formula	space group	functional	result
Cu1 K1 O8 Re2	No. 147	r2SCAN	calculated smallest direct gap 1.53 eV; calculated fundamental gap including spin–orbit effects 1.44 eV
Sr2SiO4	P21/m	r2SCAN	calculated energy gap 5.26 eV